Calculated properties

RPBE//rev-vdW-DF2 run on the reaction AlH(dmap)* → Al(dmap)* + H* on Al-terminated θ-CuAl2(001), dmap: 1-dimethylamino-2-propoxide (remark: this method puts whole depositions too far uphill) finished: reaction energy relative to isolated adsorbed species, without coadsorbate interactions = 0.29 eV
rev-vdW-DF2 run on reaction MoCp2Cl2* → MoCpCl2* + (Cp)* on Mo(110) (remark: this method puts whole depositions too far uphill) finished: reaction energy relative to isolated adsorbed species, without coadsorbate interactions = -2.91 eV